Calculated properties

When HfZr2N [Cmc21] is calculated with vdW-DF3-opt1 (remark: doubtful: it includes the strain energy of another functional's geometry), the ΔE_f is -1.06 eV atom⁻¹.
When Rh2Al5 [P63/mmc] is calculated with HSE06, the ΔE_f is -0.92 eV atom⁻¹.
When Pd₄SiP [No. 141] is calculated with PET-MAD-S 1.6 (machine-learned potential), the ΔE_f is -0.54 eV atom⁻¹.
When Cr3Mn4 [I4/mmm] is calculated with rev-vdW-DF2 (remark: doubtful: it includes the strain energy of another functional's geometry), the ΔE_f is 0.03 eV atom⁻¹.
We ran PET-OMat-S (machine-learned potential) on SrPdMnGe₂ [No. 119] and found that its ΔE_f is -0.53 eV atom⁻¹.
When Na₃LiPo₄Se₄S₄ [No. 21] is calculated with AM05 (remark: doubtful: it includes the strain energy of another functional's geometry), the ΔE_f is -0.52 eV atom⁻¹.
We ran PBEsol on In₂ZrTiF₁₀ [No. 8] and found that its ΔE_f is -3.01 eV atom⁻¹.
When Mg2ScZn [I4/mmm] is calculated with r²SCAN+D3(BJ) (remark: doubtful: it includes the strain energy of another functional's geometry), the ΔE_f is -0.20 eV atom⁻¹.
When titanium monoarsenide (TiAs) [No. 198] is calculated with r²SCAN-L (remark: doubtful: it includes the strain energy of another functional's geometry), the ΔE_f is -0.83 eV atom⁻¹. As measured, TiAs (P63/mmc) has a formation enthalpy of -35.8 kcal/mol (298 K).
We ran HSE06 on Ba₆Mg₂In [No. 69] (remark: doubtful: it includes the strain energy of another functional's geometry) and found that its ΔE_f is -0.16 eV atom⁻¹.
When zirconium(IV) selenide (ZrSe₂) [No. 12] is calculated with r²SCAN, the ΔE_f is -1.41 eV atom⁻¹.
When La₂Ru₂Ir₂As₃P [No. 5] is calculated with r²SCAN+SOC, the ΔE_f is -0.92 eV atom⁻¹.
When Ge₅Si [No. 4] is calculated with PET-OMAD-S (machine-learned potential), the ΔE_f is 0.13 eV atom⁻¹.
When a two-dimensional (2D) nanosheet of ZrSnSe₄ [No. 36] (thickness 1 layer) is calculated with LDA (remark: doubtful: it includes the strain energy of another functional's geometry), the ΔE_f is -0.78 eV atom⁻¹.
When Mg₂Zn₈Se₂TeS₇ [No. 6] is calculated with PBEsol+D3(BJ) (remark: doubtful: it includes the strain energy of another functional's geometry), the ΔE_f is -0.81 eV atom⁻¹.
When W₂Al₃Ge [No. 38] is calculated with HSE06 (remark: doubtful: it includes the strain energy of another functional's geometry), the ΔE_f is 0.03 eV atom⁻¹.
When Mg₈Ta₃NbO₁₈ [No. 143] is calculated with PBEsol, the ΔE_f is -2.91 eV atom⁻¹.
We ran r²SCAN on zircon terbium orthovanadate and found that its ΔE_f is -3.25 eV atom⁻¹.
We ran PET-OMat-S+D3(BJ) (machine-learned potential) on a two-dimensional (2D) nanosheet of silicon monotelluride (SiTe) [No. 36] (thickness 1 layer) and found that its ΔE_f is 0.11 eV atom⁻¹.
We ran PBEsol on Sc₂RhGa₃ [No. 194] and found that its ΔE_f is -0.79 eV atom⁻¹.
When AgCuNiSn [No. 11] is calculated with r²SCAN, the ΔE_f is 0.05 eV atom⁻¹.
We ran HSE06 on SnGeTe₂ [No. 26] (remark: doubtful: it includes the strain energy of another functional's geometry) and found that its ΔE_f is -0.14 eV atom⁻¹.
When Y₆SiTe₃S₂ [No. 12] is calculated with rev-vdW-DF2 (remark: doubtful: it includes the strain energy of another functional's geometry), the ΔE_f is -1.64 eV atom⁻¹.
When MgPb₂S₂Se [No. 164] is calculated with LDA (remark: doubtful: it includes the strain energy of another functional's geometry), the ΔE_f is -0.80 eV atom⁻¹.
When In₃Al₃As₂Sb₄ [No. 8] is calculated with r²SCAN+SOC, the ΔE_f is -0.28 eV atom⁻¹.
When SrCaMg₄O₆ [No. 12] is calculated with LDA (remark: doubtful: it includes the strain energy of another functional's geometry), the ΔE_f is -3.00 eV atom⁻¹.
When Ti₄TaMo₃C₆ [No. 1] is calculated with PBEsol, the ΔE_f is -0.63 eV atom⁻¹.
When Ta₅Pt [No. 65] is calculated with rMS-RPBEl (remark: doubtful: it includes the strain energy of another functional's geometry), the ΔE_f is -0.25 eV atom⁻¹.
When Mg₄ScZn₅ [No. 123] is calculated with PBEsol, the ΔE_f is -0.14 eV atom⁻¹.
We ran rVV10 on a two-dimensional (2D) nanosheet of W₄MoS₆Te₄ [No. 8] (thickness 1 layer) and found that its ΔE_f is -0.44 eV atom⁻¹.
We ran SevenNet-l3i5 (machine-learned potential) on YAsO [No. 44] and found that its ΔE_f is -2.35 eV atom⁻¹.
We ran PBEsol on FePb₂ [No. 140] and found that its ΔE_f is 0.28 eV atom⁻¹.